Si(111) with each topmost Si atom capped by a single H, band of the twist of CH2 bonded to C and N (3 modes per cell) at the reacting site after the step Si-H* + Hf(NEtMe)4 → Si-Hf(NEtMe)3* + HNEtMe, 1.2 nm² supercell
functional: rev-vdW-DF2
remark: not checked against measurements; the product may have lower forms
infrared intensity (per cell, field normal to the surface): 1.6 km/mol

α-cristobalite SiO2(101) with 4.9 single silanols per nm², band of the symmetric Hf-C stretch of CH bonded to two C and Hf (mixed with the skeletal bend at N bonded to two C and Hf; skeletal bend at HfH bonded to five C, N and O; 2 modes per cell) at the reacting site after the step O-Hf(C5H5)(NMe2)2* → O-HfH(C5H5)(NMe2)* + MeN=CH2 (earlier: HfCp(NMe2)3 binds at O-H and loses NMe2 as HNMe2), 1.6 nm² cell
functional: PBEsol
remark: not checked against measurements; the product may have lower forms; less sure, as it couples to atoms that were held
infrared intensity (per cell, field normal to the surface): 0.7 km/mol

(0001) face of beta-Si3N4 carrying 6.0 NH2 sites and 6.0 NH sites per nm², band of the antisymmetric N-C stretch of CH3 bonded to N (mixed with the skeletal bend at Si bonded to C and three N; 2 modes per cell) at the reacting site after the step N-H* + SiMe2(NMe2)2 → N-SiMe(NMe2)2* + CH4, 1.5 nm² supercell
functional: PBEsol
remark: not checked against measurements; the product may have lower forms; rough, from few k-points
infrared intensity (per cell, summed over both in-plane directions): 130 km/mol